Task: estimate the r²SCAN+rVV10 result for the reaction Al-O + HCl → Al-Cl + H-O of one molecule with one Al-O bond in a-Al₂SiO₅ (at one 1.75 Å bond picked as typical, with the attacked Al bonded to 4 O, and the leaving O to 1 Si and 2 Al at angles of 116° and 150° to the bond, before the molecule comes) (remark: a learned potential made the glass).
Answer: Bader charge of the attacked Al 2.48 e and Bader charge of the leaving O -1.68 e

Task: estimate the r²SCAN + Landauer transport result for Mo at the Σ9 (114)[1-10] symmetric tilt grain boundary in fcc Rh (substituting for Rh, 0.82 solute atoms per nm²) (remark: this method missed its lab check on pure metals' clean boundaries; may not be converged).
Answer: specific resistance added to the clean boundary's 0.019 fΩ m², specific resistance 0.428 fΩ m², mean electron reflection probability 50.4 % and Landauer conductance per area 1.177 ×10¹⁵ S/m²

Q: What does RPBE on r²SCAN+rVV10 geometries give for a metal-ferroelectric-metal stack of (001)-oriented P4mm KNbO₃ and V(001) electrodes at zero bias (17 cation planes thick, ending in KO, bcc V strained to fit the film, started as one domain, polarity named as it started) (remark: the same calculation in HSE06 missed its lab check; the electrode is strained by up to 5.8%; the film split into two opposed domains, so its polarization and field are only means; sensitive to the k-mesh; carriers spilled into the film in r2SCAN+rVV10, so barriers and fields reflect a pinned band edge, not the interface; rough, as the potential in the film isn't linear)?
A: The electron barrier (interface that the polarization points away from) is -0.47 eV, the electron barrier (interface that the polarization points toward) is -0.48 eV, the hole barrier (interface that the polarization points away from) is 2.08 eV and the hole barrier (interface that the polarization points toward) is 2.09 eV.

Task: estimate the RPBE on rescaled r²SCAN geometries result for a self-supporting film (orientation (100), thickness 1.16 nm) of trimolybdenum silicide (Mo₃Si) (space group Pm3̄n, no. 223) (9 atomic layers, both faces Mo/Si-terminated, 300 K, current along the more conductive in-plane <100> axis) (remark: not checked against measurements).
Answer: ballistic conductance per width 12.2 G₀/nm, ballistic conductance per cross-sectional area 0.810 ×10¹⁵ S/m², ratio to the bulk's ballistic conductance per area 1.01 and ratio to the bulk's conductivity (at the same constant relaxation time) 0.842

Q: What does r2SCAN meta-GGA give for a Zn atom (neighbours O at 1.90, 1.97, 1.99 and 2.09 Å; nearest metal Ga at 2.93 Å; 3.14 Å from the defect) at interstitial H (charge +1; as a hydroxyl; nearest metals Zn at 2.4 Å, Ga at 2.6 Å, Zn at 2.6 Å, Zn at 2.7 Å and In at 2.8 Å) in non-crystalline In–Ga–Zn oxide with [In]:[Ga]:[Zn] = 5:1:6 (remark: not checked against measurements; a learned potential made the glass; without the cell's charged background, about 0.2 eV higher per unit of positive charge; with the core hole its sign may differ)?
A: The initial-state Zn 1s binding-energy shift (relative to its element's mean in the defect-free film) is 0.46 eV and the initial-state Zn 1s binding-energy shift (relative to the same atom without the defect) is 0.43 eV.

Task: estimate the rev-vdW-DF2 result for chd adsorbed on Ru(0001) precovered with 1.3 cod per nm² (1.59 nm² cell, chd: 1,3-cyclohexadiene, cod: 1,5-cyclooctadiene) (remark: this method missed its lab check on clean surfaces; an adsorbed state may be short-lived).
Answer: adsorption energy (negative if bound) -2.04 eV

Task: estimate the RPBE on rescaled rev-vdW-DF2 geometries result for Si-terminated C49-TiSi₂(021) slab with F in a subsurface interstitial position (axes a < c < b, 1.2 F atoms/nm², most stable site up to 2.37 Å deep) (remark: the same calculation in rev-vdW-DF2 missed its lab check on pure metals; the real surface would probably be partly covered by its own adatoms; a host atom moved far off its site; metastable, as a structure with a displaced host atom lies lower).
Answer: absorption energy (F taken from gaseous HF minus ½ H2, negative if exothermic) 2.12 eV and energy relative to F on the surface 3.12 eV

Task: estimate the optB86b-vdW on r²SCAN geometries result for Ni-site Nb (Nb_Ni) in nickel monoaluminide (NiAl) (space group Pm3̄m, no. 221) (remark: not checked against measurements).
Answer: solution energy (against bulk Nb and bulk Ni) 2.57 eV

Task: estimate the RPBE//r²SCAN+rVV10 result for initially bare monoclinic WO3(001), after replacing 5.5 O per nm² by 2 F each (1.08 nm² cell) (remark: a rebuilt layer, which a real surface needn't reach).
Answer: shift of the vacuum level from the unmodified surface (against the potential deep in the slab) 0.90 eV

Q: What does r2SCAN meta-GGA give for the Se-H pair (Se_As–Hᵢ) in gallium arsenide (GaAs) (in its lowest form at each charge)?
A: The relaxation volume (charge 0) is 7.6 Å³, the slope of the formation energy with tensile biaxial strain in the (001) plane (charge 0) is -39 meV/%, the slope of the formation energy with tensile strain under uniaxial stress along [110] (charge 0, minimum over orientations) is -26 meV/% and the slope of the formation energy with tensile strain under uniaxial stress along [110] (charge 0, maximum over orientations) is -13 meV/%.

Task: estimate the r²SCAN with semicore states result for an O atom (bonded to 2 In and 1 Ga at 1.94 to 2.09 Å) in amorphous In-Ga-O with In:Ga = 3:1 (defect-free, quenched sample 7) (remark: such values missed their lab check; a learned potential made the glass).
Answer: quadrupole coupling C_Q of ¹⁷O 5.15 MHz

Q: What does r2SCAN meta-GGA give for the B-Si pair (B_Ge–Si_Ge) in germanium (Ge) (at the measured lattice, charge -1, C3v symmetry, local vibrational mode: the highest of 4, mainly a stretch of Si-B)?
A: The share of the mode's kinetic energy (on the defect's B) is 0.82, the share of the mode's kinetic energy (on the defect's Si) is 0.16 and the angle of the motion from a ⟨111⟩ direction (for the defect's B) is 0 degrees.

Q: What does RPBE give for an N dangling bond (backed by two Si) near the interface of Si3N4 on GaN(1-100) (3.4 Å into the amorphous Si3N4 from interface 2, total charge 0, reaction: N• + H2 → N-H + H) (remark: one path at one site in one model; the released atom ends up bonded, not free; more than one step, with one saddle converged; not checked against measurements)?
A: The forward barrier is 0.11 eV.

Task: estimate the optB88-vdW//rev-vdW-DF2 result for the reaction of adsorbed AlH₃ with adsorbed CuCl to form adsorbed AlH₃Cl and an adsorbed copper atom on Al/Cu-terminated θ-CuAl₂(101) (remark: the same calculation in rev-vdW-DF2 missed its lab check).
Answer: activation barrier from the separately adsorbed reactants 0.21 eV

Task: estimate the RPBE on rescaled r²SCAN geometries result for a self-supporting film (orientation (112), thickness 1.83 nm) of titanium trialuminide (Al₃Ti) (space group I4/mmm, no. 139) (D022 structure, 8 atomic layers) (remark: not checked against measurements).
Answer: excess energy over the bulk crystal (0 K) 0.152 eV/atom and excess energy per nominal surface area (0 K) 1.38 J/m²

Task: estimate the r2SCAN meta-GGA result for Ta at the coincidence boundary between W (001) and TiN (001) (one solute atom per 0.80 nm², matched at 8:9 surface cells, rotated by 45°, TiN strained by -0.2% and -0.2%) (remark: this method missed its lab check; an idealized interface, with no sites tried inside the TiN).
Answer: Rice-Wang change in the work of separation per solute atom (negative if embrittling) (solute on the W fracture surface) -0.50 eV and change in the work of separation per area (solute on the W fracture surface) -0.10 J/m²

Task: estimate the HSE06 on r²SCAN geometries result for an O atom (bonded to 3 Ga; 2.30 Å from the defect) at interstitial H (charge -1; as H on metal; nearest metals Ga at 1.7 Å, Ga at 1.8 Å, Ga at 2.7 Å, Ga at 3.2 Å and Ga at 3.2 Å) in amorphous In-Ga oxide (In:Ga = 1:5) (remark: such values missed their lab check; a learned potential made the glass; usually not the lowest form at this charge).
Answer: quadrupole coupling C_Q of ¹⁷O 5.80 MHz

Task: estimate the r²SCAN+rVV10 result for the band of the Si-H stretch of SiH bonded to Ge and two Si (one mode per cell) at the reacting site after the step SiH3CH3(g) → SiH2CH3* + H* (at two bonded surface atoms (bare Ge and bare Ge)) on otherwise hydrogen-covered silicon (110) face (1.3 nm² cell) (remark: the product may have lower forms).
Answer: mean length of the stretching bonds 1.495 Å and Cartesian force constant between the bond's two atoms (along the bond) 15.8 eV/Å²

Task: estimate the rev-vdW-DF2 on r²SCAN+rVV10 geometries result for the reaction Si-N + HCl → Si-Cl + H-N of one molecule with one Si-N bond in amorphous hydrogenated silicon carbonitride (a-SiCN:H) containing 21 at.% hydrogen (Si₄₆N₃₂C₂₆H₂₈ model) (at one 1.71 Å bond picked for a low transition state and as typical, with the attacked Si bonded to 1 H and 3 N, and the leaving N to 1 H and 2 Si at angles of 92° and 131° to the bond) (remark: not checked against measurements; the glass is a bond-switching model; this glass's gap and easiest reactions may be those of defects).
Answer: energy of the molecule beside the bond before it reacts (relative to the free gas and the empty glass) -0.59 eV

Q: What does harmonic transition-state theory on r²SCAN+rVV10//rev-vdW-DF2 give for Al(CH₃)₂Cl* → Al(CH₃)₂* + Cl* on Al/Rh-terminated RhAl(110) with 7.9 preadsorbed CH₃ per nm² (1.01 nm² cell) (remark: the same calculation in rev-vdW-DF2 missed its lab check on clean surfaces' barriers; the saddle has no imaginary mode on a rigid slab; the layer rearranges into a higher form than its reference, and a lower one may exist; may be too fast, as any rise to the separated fragments isn't counted)?
A: The log10 of the forward rate constant in s⁻¹ (200 °C) is -13.4, the log10 of the forward rate constant in s⁻¹ (300 °C) is -9.2, the log10 of the forward rate constant in s⁻¹ (400 °C) is -6.3 and the log10 of the reaction probability per collision from the gas (300 °C, if the layer doesn't block it) is -20.6.

Task: estimate the HSE06 hybrid DFT result for the H interstitial (Hᵢ) in copper(I) oxide (Cu₂O) (space group Pn3̄m, no. 224) (net spin 0 μB at charge +1 and 1 μB at charge 0, in a metastable form at charge 0) (remark: such energies were too low in their lab check).
Answer: vertical photoionization energy (electron release from charge 0) 1.38 eV and vertical emission energy if radiative (hole capture at charge 0) 0.65 eV

Task: estimate the DD-r²SCAN result for Al-site As (As_Al) in α-aluminum oxide (net spin 0 μB at charge -2 and 1 μB at charge -3) (remark: one charge is never the lowest (negative U)).
Answer: transition level above valence band (-2/-3) 8.66 eV and transition level below conduction band (-2/-3) 1.49 eV

Q: What does PBEsol ΔSCF on r²SCAN+rVV10 geometries give for a surface O atom (bonded to Si, and to Si of the adsorbate; accepting an H bond from O; 0.2 Å below the adsorbate-free surface's top heavy atom) beside the adsorbed product of the step O-H* + SiH3(NiPr2) → O-SiH3* + HNiPr2 on α-quartz SiO₂(101̄0) (vicinal silanol density 7.6 nm⁻²) (coverage 0.76 per nm²) (remark: its lab check passed, but had no case like this; the product may have lower forms)?
A: The core-level O 1s binding energy (from the vacuum level of the adsorbate-free surface, calibrated to one measured line) is 538.29 eV and the core-level O 1s binding-energy shift (relative to the substrate's own line) is 0.21 eV.

Task: estimate the LAK on r²SCAN geometries result for an O atom (bonded to 1 In, 1 Ga and 1 Zn; 3.32 Å from the defect) at an O vacancy holding one H (charge +1; as H on metal; the missing O was bonded to 1 In, 1 Ga and 1 Zn; nearest metals Ga at 1.9 Å, Zn at 1.9 Å, In at 2.2 Å, Ga at 3.5 Å and Ga at 3.5 Å) in non-crystalline InGaZnO₄ formed by cooling at 3 kelvin per picosecond (remark: such values missed their lab check; a learned potential made the glass).
Answer: quadrupole coupling C_Q of ¹⁷O 4.59 MHz